With PBEsol+SOC, we obtain for yttrium dialuminide (I41/amd) a density of states within about 0.4 eV of the Fermi level of 0.535 states/eV per atom. With DFT-PBEsol, we obtain for a (001)-oriented FePt3Ga surface (C2/c) (film 6.6 angstroms in thickness) a magnetic moment of 0.72 μB/atom. Calculations on neutral antisite La on the Y sublattice in LaYSbO2 (I4mm) (25-atom supercell) with MVS yield a density of states within about 0.4 eV of the Fermi level of 0.159 states/eV per atom. With DFT-PBEsol, we obtain for a neutral Al vacancy in Sc3RuGa2Al3 (P31m) (27-atom cell) a density of states within about 0.4 eV of the Fermi level of 0.625 states/eV per atom. Calculations on a neutral Al vacancy in a sheet of AlGeTe3 (40-atom supercell) with mBEEF yield a work function of 5.61 eV. With DFT-PBEsol, we obtain for LiCuZnHfS4 (P222) a longitudinal speed of sound in a polycrystal of 4.291 km/s, a transverse speed of sound in a polycrystal of 1.911 km/s and an elastic Debye temperature of 236.9 K. With PET-OMAD-S (machine-learned potential), we obtain for Zr2AlSi2 (C2/c) (remark: without LO-TO splitting) a highest zone-center phonon of 424 cm-1. With r²SCAN+rVV10, we obtain for a (10-10)-oriented C14 TiCr2 surface (film 8.4 angstroms in thickness) a work function of 4.09 eV. With r²SCAN+SOC, we obtain for neutral antisite Cu on the Zr sublattice in ZrAuCu4 (F-43m) (24-atom supercell) a density of states within about 0.4 eV of the Fermi level of 0.437 states/eV per atom. With BEEF-vdW, we obtain for a Cd dopant on a Zn site in SrIrZnO5 (C2/c) (1 out of 4) (remark: doubtful: it includes the strain energy of another functional's geometry) a substitution energy of 1.34 eV. With DFT-HSE06, we obtain for ScWN3 (P21/m) a formation energy of -1.04 eV/atom. With DFT-r2SCAN, we obtain for a neutral S vacancy (4-fold site) in MnBiS2Br (C2/m) (30-atom supercell) (remark: not the ground state) a mean outward shift of the defect site's first shell of neighbours of -0.050 Å and a largest shift of a host atom of 0.311 Å.